DFT results

When B substituting for C (site 6 of 6) in GeSiC<sub>3</sub> (space group Cm, #8) (1 in 18) is calculated with DFT (LDA) (remark: doubtful: it includes the strain energy of another functional's geometry), the energy of substitution is -2.31 eV.
We ran DFT (PBEsol) on a (001)-oriented surface of PrNiGe<sub>2</sub> (praseodymium nickel germanide) (space group Cmcm, #63) (4.2 Å film) and found that its average nearest-neighbor distance is 2.516 angstrom, its extent of the slab's atomic coordinates along the surface normal is 2.327 angstrom and its shortest interatomic distance is 2.330 angstrom.
We ran DFT (PBEsol) on Hf substituting for Zr in ZrTiVN<sub>3</sub> (zirconium titanium vanadium nitride) (space group P3m1, #156) (1 in 4) (remark: doubtful: the cells may differ in a second way, such as a distortion that only some of them made, so their differences needn't come from the stated change) and found that its DOS within ~0.4 eV of E<sub>F</sub> is 0.499 states/eV per atom.
We ran PBEsol+DMFT on Fe substituting for Mn in CdMnBr<sub>4</sub> (cadmium manganese bromide) (space group R-3m, #166) (1 in 4) and found that its maximum long-time d-shell magnetic moment in the paramagnetic phase is 4.876 μB and its largest instantaneous d-electron local moment is 4.888 μB.
When Fe substituting for Pt in ScHfPt intermetallic (space group Pnma, #62) (1 in 8) is calculated with r²SCAN+rVV10, the energy of substitution is 3.17 eV.
We ran DFT (PBEsol) on ordered Hf<sub>0.5</sub>Ti<sub>0.5</sub>O<sub>2</sub> (space group I4<sub>1</sub>md, #109) and found that its polycrystalline shear modulus in the Voigt-Reuss-Hill approximation is 102.8 GPa, its isotropic Young's modulus in the Voigt–Reuss–Hill (VRH) scheme is 266.7 GPa, its E<sub>mix</sub> (ref. TiO<sub>2</sub> and HfO<sub>2</sub>, both P42/mnm) is 21.10 meV per atom, its Poisson's ratio (Hill) is 0.298, its longitudinal sound speed in the polycrystalline material is 7.114 km s⁻¹ and its transverse acoustic velocity v<sub>T</sub> in polycrystalline form is 3.818 km s⁻¹.
We ran DD-RSH-CAM+SOC on Ga4AlPSb4 (space group Imm2) and found that its theoretical width of the largest electronic gap close to E<sub>F</sub> is 0.576 eV and its theoretical occupied-unoccupied gap is 0.576 eV.
We ran SCAN on B<sub>2</sub>CV<sub>6</sub> (space group R-3, #148) (remark: doubtful: it includes the strain energy of another functional's geometry) and found that its heat of formation is -0.34 eV atom⁻¹.
When Al substituting for Pt (site 1 of 5) in Pt<sub>12</sub>InSn<sub>3</sub> intermetallic (space group P4/mmm, #123) (1 in 24) is calculated with DFT (r2SCAN), the energy of substitution is -0.78 eV.
When AgCu6Ga (space group Amm2) is calculated with DFT (r2SCAN), the DOS within ~0.4 eV of E<sub>F</sub> is 0.258 states/eV per atom.
When the americium(III) oxychloride(100) surface (space group P4/nmm, #129) (5.9 Å film) is calculated with DFT (r2SCAN) (remark: doubtful: it includes the strain energy of another functional's geometry), the surface energy σ is 0.87 J/m2.
We ran HSE06+D3(BJ) on PdNb<sub>2</sub>S<sub>4</sub>Se<sub>2</sub> (space group C2/m, #12) and found that its theoretical band gap is 0.00 eV.
When a (110)-oriented surface of SrLaCoH<sub>6</sub> (strontium lanthanum cobalt hydride) (space group F-43m, #216) (10.3 Å film) is calculated with HISS (remark: doubtful), the theoretical band gap is 0.59 eV.
When a neutral Mg monovacancy (next to 1 Ga, 3 Mg and 12 Zn) in Mg<sub>3</sub>Zn<sub>8</sub>Ga intermetallic (space group Cm, #8) (36-atom cell) is calculated with HSEsol, the DOS within ~0.4 eV of E<sub>F</sub> is 0.261 states/eV per atom.
We ran HISS on ZrCu2Ga (space group Fm-3m) and found that its theoretical band gap is 0.00 eV.
When the (111) facet of Cs2CeI6 (cesium cerium iodide) (space group Fm-3m) (6.8 Å slab) is calculated with HSEsol (remark: doubtful: it includes the strain energy of another functional's geometry), the surface energy σ is 0.05 J/m2.